Q: What does LAK on r2SCAN geometries give for an O atom (bonded to 2 In, 1 Ga and 1 Zn at 1.90 to 2.26 Å) in low-density a-InGaZnO4 (ρ = 5.53 g/cm³) (defect-free, melt-quenched sample 7) (remark: such values missed their lab check; a learned potential made the glass)?
A: The nuclear quadrupole coupling constant C_Q of ¹⁷O is 3.44 MHz.